transition-state theory on optB88-vdW//r2SCAN+rVV10 (no better than guessing on published processes) gives the initial uptake of bis(ethylcyclopentadienyl)ruthenium after the inhibitor trimethoxy(propyl)silane (100 Pa; a layer with a one-molecule gap in each cell wherever it stays) on bare TiN(100) compared with a-Si₃N₄ terminated by 4.3 NH₂ and 4.3 NH groups per nm² (precursor at 10 Pa) (remark: r2SCAN+rVV10 missed its lab check on sticking probabilities; first steps on ideal surfaces, not a film's selectivity; one patch of a glass that a learned potential made; the slab has a lower form; this approach missed its lab check on selectivity) a log₁₀ of the uptake-rate ratio of TiN(100) to Si₃N₄ at 150 °C of 15.0.